Simulation summary

cubic Rh (Fm-3m, #225), B–vacancy complex, equilibrated vacancies, P_B2H6 = P_H2 = 1 bar, provided no compound phase forms / PBEsol on rescaled r2SCAN geometries (remark: not checked against measurements) / log₁₀ solubility of B (B/host atomic ratio) at 100 °C: -8.3
cubic Cu (Fm-3m, #225), interstitial boron (B_i), p(B2H6) = p(H2) = 1 bar, assuming no compound formation / PBEsol on rescaled r2SCAN geometries (remark: the same calculation in r2SCAN missed its lab check on heats of solution) / log₁₀ solubility of B (B/host atomic ratio) at 100 °C: -16.2 / log₁₀ solubility of B (B/host atomic ratio) at 400 °C: -6.7 / log₁₀ solubility of B (B/host atomic ratio) at 800 °C: -2.2
hexagonal Ru (P6_3/mmc, #194), interstitial boron (B_i), p(B2H6) = p(H2) = 1 bar, assuming no compound formation / r2SCAN meta-GGA (remark: this method missed its lab check on heats of solution; beyond the dilute limit, so only a formal value) / log₁₀ solubility of B (B/host atomic ratio) at 400 °C: -1.8 / log₁₀ solubility of B (B/host atomic ratio) at 800 °C: 0.8
cubic Mo (Im-3m, #229), interstitial boron (B_i), p(B2H6) = p(H2) = 1 bar, assuming no compound formation / r2SCAN+rVV10 on rescaled r2SCAN geometries (remark: the same calculation in r2SCAN missed its lab check on heats of solution; beyond the dilute limit, so only a formal value) / log₁₀ solubility of B (B/host atomic ratio) at 800 °C: -1.9